Calculated properties

According to PET-OMAD-S (machine-learned potential), Sn2SbCl (P-6m2) has a c44 of 16.53 GPa, a νH of 0.380, an aggregate compressional wave velocity VP of 3.089 km/s, a transverse acoustic velocity vT in polycrystalline form of 1.357 km/s and a Debye temperature derived from elastic moduli of 147.7 K.

According to PBE0@PBE, beta-Ga2O3 (C2/m) (+1.5% biaxial strain in the (001) plane) has a calculated smallest direct gap of 4.505 eV. When unstrained Ga2O3 (β, C2/m) is measured, the smallest direct gap is 4.9 eV (ARPES).

According to SevenNet-l3i5 (machine-learned potential), Cu4MgO5 (P63mc, #186) (remark: doubtful: it relaxed to a cell whose proportions differ from the given one's by over 8%) has an atomic volume of 11.7 A^3/atom.

According to GGA-PBE, AgAlO2 (R3m) (at 4.5 GPa) has a CBM effective mass of 0.33 m₀.

According to revPBE, NiCdPb8 (C222) has an atomic volume of 31.1 A^3/atom.

At the DFT-LDA level, ScZn2CuSe4 (I-42m, #121) shows a Debye temperature derived from elastic moduli of 228.3 K.

According to GGA-PBEsol, tetrataenite (FeNi) (+1.5% uniaxial strain along [001]) has an average DOS within approximately ±0.2 eV of the Fermi level of 0.646 states/eV per atom, an average electron speed at the Fermi level of 4.622 10⁵ m/s, a spin polarisation of the electronic states near the Fermi level of -41.69 % and a largest single-site spin moment (m_max) of 2.680 Bohr magnetons. Experiment gives unstrained Fe0.5Ni0.5 (alloy, Fm-3m) an ordered moment of 2.54 μB (single crystal, for Fe, 300 K, disordered, neutron scattering).

According to B3LYP, AgNaSe (P4/nmm, #129) has a calculated smallest direct gap of 1.362 eV.

According to rSCAN, a two-dimensional structure of ZrPbBr6 (-3% biaxial strain in its plane) has a calculated band-gap energy of 2.94 eV.

At the GGA-PBE level, ordered Mg0.75Cd0.25Te (P-43m, #215) (+3.38% shear strain between [001] and [110]) shows an energy difference ΔE with respect to the unstrained lattice of 2.185 meV/atom and a shear stress of 0.596 GPa.

At the revPBE level, Tl3AsSe3 (R3m, #160) shows a hole effective mass mh* harmonically averaged over directions of 0.417 m₀.

According to WC, Pt5Ni3Si8 (Pm) (at 4.5 GPa) has an average DOS within approximately ±0.4 eV of the Fermi level of 0.278 states/eV per atom.